Simulation summary

crystal  space group  system  lab value  theory  remark  result
AgCuIn<sub>4</sub>  No. 97  -  -  GGA-PBEsol  -  N(E) within ~0.4 eV of E<sub>F</sub> 0.348 states/eV per atom
Hf3WO8  Cmmm  (100) surface, 3.4 Å film  -  DFT-LDA  -  N(E) within ~0.2 eV of E<sub>F</sub> 1.012 states/eV per atom
CaYAgGe  C2/m  (100) surface, 11.0 Å film  -  GGA-PBE  doubtful: the k-mesh, or the interpolation on it, may be too coarse  WF 2.9 eV
Y<sub>7</sub>InO<sub>12</sub>  No. 6  -  -  GGA-PBEsol  -  enthalpy of formation -3.4 eV atom⁻¹
TaNb4N5  P-6m2  Ti substituting for Ta, 1 in 4  -  GGA-PBEsol  -  N(E) within ~0.4 eV of E<sub>F</sub> 0.214 states/eV per atom
(11-20) ZnSiN<sub>2</sub> surface  No. 156  9.1 Å film  -  HSE06@PBE  -  calculated smallest valence-to-conduction band gap at the same k-point 2.542 eV
K<sub>5</sub>NaAu<sub>2</sub>O<sub>2</sub>  No. 139  -  -  GGA-PBEsol  -  mass density 4.048 g/cm3; mean NN distance 2.694 angstrom; unit-cell parameter a 7.401 angstrom; lattice constant c 9.652 angstrom; mean interatomic distance between potassium and its 2 nearest neighbouring atoms 2.611 angstrom; mean interatomic distance between sodium and its 2 nearest neighbouring atoms 2.256 angstrom
FeNi<sub>2</sub>  No. 10  -  -  optB88-vdW  doubtful: it includes the strain energy of another functional's geometry  enthalpy of formation 0.0 eV atom⁻¹
ordered SnS<sub>1.25</sub>Se<sub>0.75</sub>  No. 156  Br incorporated on the Se sublattice (site 3 of 3), 16.7% Br  -  optB88-vdW  doubtful  net magnetic moment of the simulation cell (spin only) 0.219 μB; largest local spin magnetic moment μ<sub>spin</sub> 0.062 μB
SiC<sub>7</sub>  No. 215  Ge incorporated on the C sublattice (next to 3 C and 1 Si), 1 in 28  -  r2SCAN+D3(BJ)  -  calculated largest energy gap near the Fermi level 2.059 eV; calculated E<sub>gap</sub> (HOMO-LUMO) 2.059 eV
InGa<sub>5</sub>Al<sub>3</sub>Sb<sub>3</sub>As<sub>6</sub>  No. 157  -  -  GGA-PBEsol  -  mass density 4.973 g/cm3; mean NN distance 2.494 angstrom; unit-cell parameter a 7.181 angstrom; lattice constant c 10.16 angstrom; mean interatomic distance between gallium and its 4 nearest neighbouring atoms 2.520 angstrom; mean interatomic distance between indium and its 4 nearest neighbouring atoms 2.632 angstrom
hcp Cu  P63/mmc  (0001) surface, 19.1 Å film  Cu (Fm-3m): work function 4.5 eV (photoelectric)  PBE+D3(BJ)  -  WF 4.8 eV
SnGeTeSe  No. 1  -  -  PET-OMat-S (machine-learned potential)  -  enthalpy of formation -0.2 eV atom⁻¹
HfZrO4  Cmmm  -  -  RPBE  -  calculated largest energy gap near the Fermi level 3.791 eV; calculated E<sub>gap</sub> (HOMO-LUMO) 3.791 eV
MgSc  No. 12  -  -  DFT-LDA  -  N(E) within ~0.4 eV of E<sub>F</sub> 1.307 states/eV per atom
ordered ZnS<sub>0.2</sub>Se<sub>0.8</sub>  No. 119  -  -  GGA-PBEsol  -  directionally averaged hole effective mass (harmonic mean) 0.245 m_0